Calculated properties

Compound  Case  Functional  Remark  Result
palladium diffusion along the CSL heterointerface of Cu(111) and Ru(0001)  matched at 13:12 surface cells, rotated by 16.1°, Ru strained by -2.7% and -2.7%  RPBE  the same calculation in r2SCAN missed its lab check; an idealized interface  diffusion barrier of the Pd_CuV_Cu pair along [-101] 0.75 eV; diffusion barrier of the Pd_CuV_Cu pair along [1-21] 0.75 eV
Pd diffusion in bulk Cu  -  GGA-PBEsol  the same calculation in r2SCAN missed its lab check  Em of the substitutional Pd–Cu vacancy pair 0.98 eV